Calculated properties

formula  symmetry  case  functional  remark  energy of formation [eV/atom]
Ti3RhCo5Ir3  P2/m  -  DFT (r2SCAN)  -  -0.4
ordered WS₁.₅Te₀.₅  #10  freestanding sheet, 1 monolayer  r²SCAN+D3(BJ)-ATM+SOC  -  -0.7
ordered Hf₀.₁₂₅Ti₀.₈₇₅N  #12  -  MACE-MPA-0 (machine-learned potential)  -  -1.8
Pd₃NiCu₂  #123  -  hybrid DFT (HSE06)  doubtful: it includes the strain energy of another functional's geometry  -0.2
NbRh₂Al  #123  -  DFT (r2SCAN)  -  -0.8
Sc2RhPd  P4/mmm  -  MACE-MPA-0 (machine-learned potential)  -  -1.0
Rb₂PdSSe  #8  -  mBEEF  doubtful: it includes the strain energy of another functional's geometry  -1.0
Zr₃RhN  #63  -  hybrid DFT (HSE06)  doubtful: it includes the strain energy of another functional's geometry  -1.2
Mg₆Bi₂N  #225  -  DFT-PBEsol  -  -0.4
Ag₃Te  #194  -  OFR2  doubtful: it includes the strain energy of another functional's geometry  0.0
Sc₈Te  #189  -  r²SCAN+SOC  doubtful: it includes the strain energy of another functional's geometry  -0.3
ordered TiMnCoSn₀.₇₅Ge₀.₂₅  #215  -  r²SCAN+rVV10  -  -0.2
La₄PtNi₂Pd  #25  -  DFT (r2SCAN)  -  -0.7
Ti3Pd2  P4/mmm  -  hybrid DFT (HSE06)  doubtful: it includes the strain energy of another functional's geometry  -0.5
SiTeI  #12  -  DFT (r2SCAN)  doubtful: it includes the strain energy of another functional's geometry  -0.3
Cd3Ga  Cmcm  -  PET-OMat-S (machine-learned potential)  -  0.0
Pb₂Zr₃O₈  #12  -  DFT (r2SCAN)  -  -2.9
Sn3Se4  R-3m  -  DFT (r2SCAN)  doubtful: it includes the strain energy of another functional's geometry  -0.4
SrPbCu₄O₆  #12  -  DFT (LDA)  -  -1.3
Y₃ZnGa₃Ge₂  #189  -  r²SCAN+SOC  doubtful: it includes the strain energy of another functional's geometry  -0.7
Zr₆Ni₂Li₃CuAl₆  #174  -  DFT-PBEsol  -  -0.3
Ti3Fe3AsP2  P-62m  -  rSCAN  doubtful: it includes the strain energy of another functional's geometry  -0.8
ZrRuRhGa  #216  -  DFT-PBEsol  -  -0.8
ZrTe₃ (zirconium tritelluride)  #11  -  DFT (LDA)  -  -0.7